Simulation summary

| Compound | Symmetry | Case | Method | Remark | Result |
|---|---|---|---|---|---|
| polar Pca2₁ phase of Hf<sub>0.5</sub>Zr<sub>0.5</sub>O<sub>2</sub> with 3.12 cat.% Sr and compensating vacancies on 1.56% of O sites | - | (001) thin film, in-plane biaxial strain -2%, one Zr<sub>16</sub>Hf<sub>15</sub>SrO<sub>63</sub> quasirandom supercell, homogeneous ferroelectric switching along the polar/spacer layer-exchange path | DFT (LDA) | not checked against measurements | ferroelectric switching energy barrier 57.1 meV per formula unit; relative energy of the reversed state (initial state = 0, dopants not redistributed) 28.0 meV per formula unit; P<sub>s</sub> = ΔP/2 along the c axis 56.7 μC/cm² |
| β-Si<sub>3</sub>N<sub>4</sub>(0001) (NH<sub>2</sub>: 6.0/nm², NH: 6.0/nm²) | - | reaction Al-N-H* + BCl3 → Al-N-BCl2* + HCl (next cycle's ligand exchange; following N-H* + AlMe3 → N-AlMe2* + CH4 and then N-AlMe2* + NH3 → N-AlMe(NH2)* + CH4 and then N-AlMe(NH2)* + NH3 → N-Al(NH2)2* + CH4; the grafted Al is bonded to one N and two NH2 of the surface), 1.50 nm² supercell | r²SCAN+rVV10 | - | zero-point correction to the barrier height measured from the adsorbed reactants -0.02 eV; zero-point energy correction to the transition-state energy relative to the separated reactants 0.07 eV; ZPE contribution to the adsorption energy of the intact reactant 0.09 eV; zero-point contribution to the reaction energy, with reactants and products each at infinite separation -0.09 eV |
| phosphorus substituting for Si at the coincidence-matched interface of Si-terminated CoSi<sub>2</sub>(111) and bcc Ta(110) | - | substitution at the Si site under greatest compression, one solute per 1.22 nm², 5:8 surface-cell ratio, relative rotation 24.7°, Ta under 0.5% and -1.5% strain | DFT (r2SCAN) | not checked against measurements; an idealized interface, with no sites tried inside the Ta | energy change on moving the solute from a substitutional site in bulk CoSi<sub>2</sub> to the segregation site 0.10 eV |
| α-quartz SiO<sub>2</sub> | - | cadmium substituting for silicon, charge +2, spin 2, about C2 symmetry, nucleus: O with 2 Si at 1.59 to 1.63 Å, 2.47 Å from the atom with the most spin, mean of 2 alike | r²SCAN on HSE06 geometries | a lower, rearranged state exists; the ground state is unsure; in a test radical the isotropic part was over 25% off the all-electron value | ¹⁷O isotropic hyperfine coupling constant -2.99 MHz; ¹⁷O anisotropic HFCC A<sub>aniso</sub> (A∥ = A<sub>iso</sub> + 2A_aniso) -5.60 MHz |
| reaction Pt(CH3)3(Cp)* → Pt(cyclo[CCHCHCHCH])(CH3)3* + H* on Si-terminated PtSi(011) (axes b < a < c) precovered with 17.7 Pt per nm² | - | surface cell area 1.58 nm² | rev-vdW-DF2 | this method missed its lab check on clean surfaces' barriers; the surface itself rearranges | E<sub>TS</sub> relative to the gas-phase reactant -0.93 eV |
| monoclinic ZrO<sub>2</sub> | - | interstitial iron atom, defect conc. 1E20/cm3, q = +3, 3 unpaired e⁻, directional avg., excl. free-carrier scattering | PBEsol (partly with r²SCAN force constants) + T-matrix and Boltzmann transport | the same calculation in r2SCAN missed its lab check on dopants that give free carriers; the defect's scattering is probably a little low; leaves out scattering by the defect's spin or reorientation; the host's anharmonic force constants fit less well than usual | 200 K lattice thermal conductivity 12.6 W/m-K; 400 K lattice thermal conductivity 6.82 W/m-K; 600 K lattice thermal conductivity 4.91 W/m-K |
| the aqueous cleavage of the Ge-Si bond of Ge(OH)3-SiH3 (a cluster model of SiGe) by F⁻ with NH4⁺ | - | 3 further explicit waters, etchant at 1 mol/L, its parts already together, an alternative to the lowest path found, associative path | r²SCAN-D4/SMD//B3LYP-D4 | this method missed its lab check; ωB97M-V's barriers for Ge and SiGe are far above those from measured etch rates | Δ‡G at 25 °C (greatest increase from the reactants or any preceding local minimum) 141.3 kJ mol⁻¹ |
| amorphous SiOCN with 11% H (modelled as Si40O40N18C10H14) | - | reaction Si-O + H2S → Si-SH + H-O of one molecule with one Si-O bond, at one 1.63 Å bond picked for a low transition state, with the attacked Si bonded to 4 O, and the leaving O to 2 Si at an angle of 144° to the bond, before the molecule comes | r²SCAN+rVV10 | the glass is a bond-switching model | attacked-Si Bader charge 3.26 e; AIM charge on the departing oxygen atom -1.63 e |
| cubic Sc<sub>2</sub>O<sub>3</sub> | - | aluminum substituting for scandium next to zirconium substituting for scandium, charge +1, on the Sc site with 6 O at 2.12 Å and the Sc site with 6 O at 2.08 to 2.16 Å, atom: Zr with 6 O at 2.06 to 2.16 Å, part of the defect | r²SCAN ΔSCF | such values missed their lab check, which had only other elements | Zr 3d core-level binding energy shift relative to substitutional Zr on the Sc site in charge state +1 -0.02 eV; initial-state contribution to the Zr 3d core-level shift relative to substitutional Zr on the Sc site in charge state +1 -0.01 eV; final-state component of the Zr 3d CLS (vs. Zr_Sc with q = +1) -0.01 eV |
| Zn2SnO4 (P4122) with Mo on 12.5% of the Zn sites (3.1×10²¹ cm⁻³) | - | periodic array of neutral dopants, site beside 6 O, at the undoped r2SCAN lattice, no spin-orbit coupling | LAK on r²SCAN geometries | not checked against measurements; the valence band edge is ill-defined | energy of the lowest majority-spin VBM-derived level relative to the undoped VBM -0.200 eV; spectral wt. (lowest VB-edge sublevel, maj. spin) 23 %; doping-induced shift of the second-lowest level of the split valence band edge (majority spin) -0.148 eV; majority-spin spectral weight of the second-lowest level of the split valence band edge 23 %; majority-spin doping shift of the third-lowest VBM split level 0.032 eV; spectral weight of the third-lowest level into which the valence band edge splits, majority spin 25 % |
| amorphous In-Ga-Zn-O (In:Ga:Zn = 2:3:1) | - | O atom (bonded to 2 In and 1 Ga; 3.50 Å from the defect) at interstitial H (charge +1; as a hydroxyl; nearest metals Ga at 2.4 Å, Ga at 2.5 Å, Ga at 3.2 Å, Ga at 3.2 Å and In at 3.5 Å) | LAK on r²SCAN geometries | such values missed their lab check; a learned potential made the glass; includes a lasting rearrangement of the glass | ¹⁷O quadrupolar coupling constant C_Q 5.15 MHz |
| SiMe3(NHSiMe3) adsorbed on hydroxylated wurtzite ZnO(0001), with 5.6 bridging OH per nm² | - | undissociated, 0.92 molecules/nm² | rev-vdW-DF2//r²SCAN+rVV10 | not checked against measurements; the slab has an unscreened polarization field; a bond of the surface opens | energy of adsorption, negative when adsorption is favorable -0.83 eV |
| CuAl2 | I4/mcm | free-standing 0.8 nm thick (100) film, 8 atomic layers, both faces Al-terminated and cut 1.09 Å above the next Al layer, with 3.5 N atoms/nm² adsorbed in an ordered layer on the top face, 300 K, current along [001] | PBEsol on rescaled r²SCAN geometries | not checked against measurements; partly reconstructed from the ideal cut | width-normalised Sharvin conductance G<sub>Sh</sub>/W 5.35 G₀/nm; Sharvin conductance per unit cross section G<sub>Sh</sub>/A 0.518 ×10¹⁵ S/m²; bulk-normalized ballistic conductance per area 0.453; conductivity ratio σ/σ<sub>bulk</sub> assuming equal, constant relaxation times 0.229; ballistic conductance normalised by that of the bare film for the same transport direction 0.639 |
| Cu | Fm-3m | Mn-Cl pair (Mn on Cu's site and Cl on Cu's site), 108-site supercell, 4.99 Å apart, on lattice sites 5.05 Å apart, sharing 1 host neighbour | DFT (r2SCAN) | this method missed its lab check on indium's pairs in Cu and Ag | pair binding energy (positive when binding is favorable) 0.028 eV |
| hexagonal TiB<sub>2</sub> | No. 191 | lithium interstitial migration | DFT (r2SCAN) | not checked against measurements; may not be converged with the cell's size | solution energy at the highest saddle point, relative to bulk Li 6.75 eV |
| otherwise clean InAs(001) with the β2(2×4) reconstruction | - | reaction H* → H(g) (desorption of a radical) at a surface As atom, a neighbouring As bears nothing, the dimer is a top one, 2.96 nm² cell | r²SCAN+rVV10 | not checked against measurements | desorption reaction energy 1.96 eV |